Computed values

| formula | space group | case | functional | remark | surface energy [J/m2] |
|---|---|---|---|---|---|
| phosphorus(III) oxide | #4 | (010) surface | r2SCAN+rVV10 | may be polar | 0.87 |
| TiV3Pt8 | #38 | (010) surface | r²SCAN | - | 2.20 |
| Lu8O11 | Cc | (010) surface | r²SCAN | - | 1.79 |
| Ni2Ga3Sb | #160 | (01-15) surface, NM calculation | r²SCAN | - | 0.97 |
| Al4Sn3Ta3S20 | #1 | (01-1) surface | r²SCAN | - | 0.13 |
| Aurivillius-phase Bi2W2O9 | #60 | (110) surface | r²SCAN | perhaps lowered by a distortion | 0.63 |
| CaCd(SO4)2 | I-4m2 | (110) surface | r²SCAN | - | 0.52 |
| Li4CuGa2SbS8 | #111 | (001) surface | r²SCAN | may be polar | 1.23 |
| Li8BaPt4 | #139 | (310) surface | r²SCAN | - | 0.78 |
| Th4O7 | #227 | (111) surface | r2SCAN+rVV10 | - | 1.10 |
| Mg5CdS6 | #12 | (131) surface | r²SCAN | - | 0.47 |
| Sc2CuAs | #59 | (111) surface | r²SCAN | - | 0.95 |
| Sc2Rh3Ga9 | C2/c | (31-1) surface | r²SCAN | - | 1.39 |
| Na2Mo3Te4 | #2 | (-111) surface | r2SCAN+rVV10 | - | 0.39 |
| TiCr2B4 | Immm | (015) surface | r²SCAN | - | 3.01 |
| Mn2Co2Ni2SnGe | R-3m | (11-20) surface | r²SCAN | - | 1.58 |
| CsLaTi2O6 | #221 | (310) surface | r2SCAN+rVV10 | - | 1.03 |
| KHf4Nb2N9 | #10 | (100) surface | r²SCAN | - | 1.13 |
| Se3S | #5 | (110) surface | r2SCAN+rVV10 | - | 0.17 |
| TiPt2Zn | #139 | (114) surface | r²SCAN | - | 2.07 |
| W2Si | #136 | (111) surface | r²SCAN | - | 2.44 |
| Li4CuGaSe4 | P21/m | (101) surface | r²SCAN | - | 0.30 |
| Sc2AsP | P63/mmc | (20-21) surface | r²SCAN | - | 1.25 |
| Ca2HfSiO6 | #14 | (11-2) surface | r²SCAN | - | 1.40 |
| full-Heusler Co2MnSi | - | (110) surface | r²SCAN | - | 2.41 |
| KTcO4 | Pbcn | (101) surface | r2SCAN+rVV10 | - | 0.26 |
| inverse Heusler Fe2CoSi | #216 | (210) surface | r²SCAN | - | 2.51 |
| MgGa2Te4 | #82 | (102) surface | r2SCAN+rVV10 | - | 0.51 |
| Mn8Pt7Be | I4/mmm | (101) surface | r²SCAN | - | 1.89 |
| Sc6Hf2Zr | #38 | (001) surface | GGA-PBEsol | - | 1.38 |
| Ni5Te3 | #59 | (101) surface, NM calculation | r²SCAN | - | 0.41 |
| Zr2NiP2 | #194 | (10-13) surface, NM calculation | r²SCAN | - | 1.84 |